{"compound": "bare monoclinic-phase HfO2 (-111) substrate", "system": "surface Hf atom (bonded to 6 O, and to I of the adsorbate; 1.4 Å below the adsorbate-free surface's top heavy atom; one of 4 alike) beside reacted TiI4 (split into I3Ti (on Hf and O) and I (on Hf)), coverage 0.76 per nm²", "method": "r2SCAN on r2SCAN+rVV10 geometries", "remark": "other products may be lower", "atoms-in-molecules (AIM) charge on Hf in the ground state [e]": 2.60, "final-state Bader charge of Hf, including the core-hole charge [e]": 2.69, "range of initial-state Hf 4f7/2 core-level shifts among like atoms (max − min) [eV]": 0.43}